PbSiCSn (Pmm2), 2D form, thickness 1 layer / rev-vdW-DF2 / density of states within about 0.2 eV of the Fermi energy: 0.247 states/eV per atom
Bi4Si3O12 (I-43d), neutral Bi vacancy, 38-atom cell / PBE (remark: doubtful) / net spin magnetic moment per cell: 0.014 μB / maximum local spin moment: 0.001 μB
spinel cadmium thioaluminate (Fd3̄m), neutral Va(Cd) center, supercell of 28 atoms / rev-vdW-DF2 (remark: doubtful: the moment doesn't fit the electron count, so bands are partly filled on this k-mesh) / net spin magnetic moment per cell: 1.231 μB / maximum local spin moment: 0.140 μB
CoIrNi2Si8 (R-3m) / PBE (remark: doubtful: it includes the strain energy of another functional's geometry) / heat of formation: -0.41 eV per atom
Li5Zn (P-62m) / PBE / cell volume per atom: 17.4 Å³ per atom
NbRu₃ (P4/mmm), Co(Ru) center (site 2 of 2), biaxial ε_∥ = -1.6% on (001), doping level 1/24 / PET-OMat-S (machine-learned potential) / substitution energy: -0.11 eV
Co₃RuSi₄ (R3), As(Si) center (next to 6 Co, 1 Ru and 6 Si), 1 of 16 replaced / PBEsol / substitution energy: 1.23 eV
Sr₃LaSi₈ (R32), Ge(Si) center (site 1 of 2), 1 of 16 replaced / PBE / substitution energy: -0.05 eV
rocksalt scandium monocarbide (Fm3̄m) / r²SCAN / unit cell dimension a: 4.678 Å / volumetric mass density: 3.696 g/cm³ / average nearest-neighbor distance: 2.339 Å / shortest nearest-neighbor distance: 2.339 Å; vs measured: density = 3.59 g/cm³
TiP-type ZrAs (P63/mmc) / r2SCAN+D3(BJ)+SOC / density of states within about 0.4 eV of the Fermi energy: 0.343 states/eV per atom
KLaTiO4 (P4/nmm), (100) surface, 7.6 Å film / r²SCAN / ionization potential (IP): 4.79 eV
InAl5As6 (P3m1), neutral In-on-Al antisite (site 4 of 5), 48-atom cell / PBEsol / mean radial shift ⟨Δr⟩ of the defect's first neighbours (negative if inward): 0.123 Å / maximum atomic displacement in the host lattice: 0.147 Å
MoSeTe (P3m1), 2D form, 2 monolayers / LDA (remark: doubtful) / electron affinity (EA): 4.98 eV
CuAu-ordered Ga₂AsP / PET-OMAD-S (machine-learned potential) / cell volume per atom: 21.4 Å³ per atom
Ca2Y2CAs2 (P-6m2), Se substituting for As, 12.5% Se / r²SCAN / unit cell dimension a: 4.187 Å / unit cell dimension c: 11.96 Å / mean distance between the dopant and its 6 nearest neighbours: 3.008 Å / relative change in volume per atom: 0.058 %
PdNi₄ (C2/m) / PBE / unit cell dimension a: 4.477 Å / lattice parameter b: 2.587 Å / unit cell dimension c: 10.44 Å / volumetric mass density: 9.473 g/cm³ / average nearest-neighbor distance: 2.493 Å / average nearest-neighbor distance around Pd (CN = 12): 2.624 Å